Simulation summary

(1-ethyl-1,4-cyclohexadiene)(ethylbenzene)ruthenium adsorbed on a full inhibitor layer of acetic acid (bound by AcOH + OH* → C2H3O2* + H2O; 3.4 per nm²) on amorphous SiO2 with 4.1 OH per nm² (1.45 nm² cell) was studied in transition-state theory on optB88-vdW//r2SCAN+rVV10 (remark: not checked against measurements; one patch of a glass that a learned potential made; the slab has a lower form; with estimated vibrations), where its Arrhenius activation energy of molecular desorption (250 °C) equals 0.96 eV, its log10 of the rate constant of molecular desorption in s⁻¹ (150 °C) equals 7.6, its log10 of the rate constant of molecular desorption in s⁻¹ (250 °C) equals 9.8 and its log10 of the rate constant of molecular desorption in s⁻¹ (350 °C) equals 11.3.